Calculated properties

1. K2SO3 in P-3m1, (0001) surface: r²SCAN (remark: may be polar) surface formation energy 0.64 J/m^2
2. Cd3Zn12MnSe16 in I-43m: r²SCAN frequency of the most intense infrared-active mode 195 cm^-1, maximum IR mode intensity 3365 km/mol per formula unit, total IR intensity per unit volume 7.18 km/mol per Å³, ratio of strongest-line to total infrared intensity (I$_{max}$/I$_{tot}$) 61 %, highest Γ-point phonon frequency without LO–TO splitting 232 cm^-1
3. ScGa3N4 in Cm: HSE06 calculated energy gap 3.40 eV
4. Mn$_{6}$ZnGaN$_{2}$ in P4/mmm, no. 123: r²SCAN largest local moment 3.16 Bohr magnetons, magnetization 0.00 T, modulus of the electron spin polarization P(E$_{F}$) 16 %, energy by which FM order is favored over the best competing order -71 meV per magnetic atom
5. BiTeSe in C2/m, no. 12: r2SCAN+rVV10 magnetic moment per atom 0.00 μ_B/atom
6. NbIr in Pmma, no. 51, (100) face: BEEF-vdW, on RPBE's structures energy of adsorption E$_{ad}$ of hydrogen at the BEEF-vdW level -0.68 eV
7. LaSnO in P4/nmm, no. 129, (102) face: r²SCAN work function φ 2.88 eV
8. cubic perovskite BaPaO$_{3}$: r²SCAN average volume per atom 18.1 Å³ per atom